(100) face of bare copper, ordered monolayer of the carboxylic acid C9H18O2 (R-COOH → RCOO* + ½ H2, R = octyl), molecules packed at 3.94 per nm², 1 to a cell / optB88-vdW on rev-vdW-DF2 geometries (remark: not checked against measurements; noisy by about 0.05 eV) / substrate work function before coating: 4.82 eV
(110) face of bare molybdenum, ordered monolayer of the carboxylic acid C13H26O2 (R-COOH → RCOO* + ½ H2, R = dodecyl), molecules packed at 4.77 per nm², 1 to a cell / optB88-vdW on rev-vdW-DF2 geometries (remark: not checked against measurements; noisy by about 0.05 eV) / substrate work function before coating: 4.85 eV
(0001) face of bare ruthenium, ordered monolayer of the amine C6H7N (R-NH2 → RNH2*, R = phenyl), molecules packed at 3.97 per nm², 2 to a cell / optB88-vdW on rev-vdW-DF2 geometries (remark: not checked against measurements; noisy by about 0.05 eV) / substrate work function before coating: 5.32 eV
(110) face of bare tungsten, ordered monolayer of the carboxylic acid C13H10O2 (R-COOH → RCOO* + ½ H2, R = biphenyl-4-yl), molecules packed at 3.54 per nm², 1 to a cell / optB88-vdW on rev-vdW-DF2 geometries (remark: not checked against measurements; noisy by about 0.05 eV) / substrate work function before coating: 5.05 eV